- monoclinic HfO2 (P21/c), interstitial molybdenum (Mo_i), total magnetic moment 2 μB for q = +2 and 1 μB for q = +1, metastable configuration at q = +1: HISS (remark: such values missed their lab check) reorganization energy in charge state +2, from the optimized geometry of charge state +1 0.96 eV, Huang–Rhys factor on the q = +2 potential energy surface, starting from the q = +1 structure 23, ħω_eff, charge state q = +2, along the +2/+1 configuration coordinate 34 meV, reorganization energy in charge state +1, from the optimized geometry of charge state +2 0.94 eV, Huang–Rhys factor on the q = +1 potential energy surface, starting from the q = +2 structure 23, ħω_eff, charge state q = +1, along the +2/+1 configuration coordinate 33 meV
- α-quartz SiO2, interstitial lithium (Li_i), spin magnetic moments of 1 and 0 μB in charge states 0 and -1, respectively: r²SCAN (remark: one charge is never the lowest (negative U); from an extrapolated curve; such values missed their lab check) reorganization energy in charge state -1, from the optimized geometry of charge state 0 3.43 eV